Calculated properties

Formula; Case; Functional; Remark; TS energy shift, covered minus clean surface, gas-referenced [eV]
the reaction Ru(cymene)(chd)* + O* → Ru(cyclo[C(CH(CH2)(CH3))CHCHC(CH3)CHCH])(chd)* + OH* on Ru(10-15) precovered with 5.9 O per nm²; 1.69 nm² cell, chd: 1,3-cyclohexadiene, cymene: p-cymene; RPBE//rev-vdW-DF2; "the layer rearranges into a higher form than its reference, and a lower one may exist; the search may have missed a lower arrangement of the layer; the clean surface's cell may differ in width"; 3.32
the reaction Co(Cp)* → Co(cyclo[CCHCHCHCH])* + H* on Si-terminated CoSi2(111) precovered with 2.0 Co(Cp) per nm²; 1.49 nm² cell; RPBE//rev-vdW-DF2; "only an estimate, as no saddle converged; the clean surface's cell may differ in width; it binds differently on the clean surface"; 0.98
reaction Co(CO)2* → Co(CO)* + CO* on Co/Si-terminated CoSi(100) precovered with 8.5 SiCl per nm²; 1.17 nm² cell; r2SCAN+rVV10//rev-vdW-DF2; "the same calculation in rev-vdW-DF2 missed its lab check on clean surfaces' barriers; the layer rearranges into a higher form than its reference, and a lower one may exist; the search may have missed a lower arrangement of the layer; only an estimate, as no saddle converged; the slab's lower magnetic state isn't used; the clean surface's value is doubtful"; 1.36
the reaction Mo(PhEt)2* → Mo(cyclo[C(CHCH3)CHCHCHCHCH])(PhEt)* + H* on Mo(110) precovered with 4.6 CN per nm²; 1.75 nm² cell, PhEt: ethylbenzene; r2SCAN+rVV10//rev-vdW-DF2; "the same calculation in rev-vdW-DF2 missed its lab check on clean surfaces' barriers; it binds differently on the clean surface; the clean surface's cell may differ in width"; 0.64
reaction Cu(acac)2* → Cu(CH3C(O)CHC(CH2)O)(acac)* + H* on Al-terminated θ-CuAl2(001) precovered with 2.7 CH3CH(CH2)CH3 per nm²; 1.83 nm² cell, acac: acetylacetonate; optB88-vdW//rev-vdW-DF2; "the same calculation in rev-vdW-DF2 missed its lab check on clean surfaces' barriers; the surface itself rearranges; the search may have missed a lower arrangement of the layer; the clean surface was searched harder than the layer"; 0.39
RhCl(PF3)2* + Si* → Rh(PF3)2* + SiCl* on Rh(111) (10.2 Si/nm² precoverage); 1.57 nm² cell; RPBE//rev-vdW-DF2; "the clean surface's value is doubtful; the barrier may be too low, as DFT didn't follow the whole path; the clean surface's cell may differ in width"; -0.15
reaction Ni(acac)2* → Ni(acac)* + acac* on Al/Ni-terminated NiAl(110) precovered with 2.4 CH3 per nm²; 1.64 nm² cell, acac: acetylacetonate; r2SCAN+rVV10//rev-vdW-DF2; "the same calculation in rev-vdW-DF2 missed its lab check on clean surfaces' barriers; only an estimate, as no saddle converged; the clean surface's value is doubtful; it binds differently on the clean surface"; 0.46
reaction MoH2Cp2* → MoHCp2* + H* on Si-terminated tetragonal MoSi2(112) precovered with 15.7 Si per nm²; 1.65 nm² cell; rev-vdW-DF2; "this method missed its lab check on clean surfaces' barriers; the barrier may be far too high, as the path may not begin at the reactant's lowest pose; the search may have missed a lower arrangement of the layer; the layer is metastable; the clean surface was searched harder than the layer; the clean surface's value is doubtful"; 0.39